Computed values

Compound & Symmetry & System & Method & Remark & Result \\
\hline
Ti3Co2Cu & P4/mmm & +3% biaxial strain in the (001) plane, other dimensions held & DFT (r2SCAN) & doubtful; without LO-TO splitting & ω_max(Γ) 271 cm⁻¹ \\
Y2ScInN4 & Pmmm & - & MACE-MPA-0+D3(BJ) (machine-learned potential) & - & isotropic shear modulus μ (Hill approximation) 122.8 GPa; E_Hill 298.5 GPa; polycrystalline Poisson's ratio ν (Hill average) 0.216; polycrystalline longitudinal sound velocity 7.422 km s⁻¹; v_t (polycrystal) 4.469 km s⁻¹; elastic Debye temperature θ_D 621.2 K \\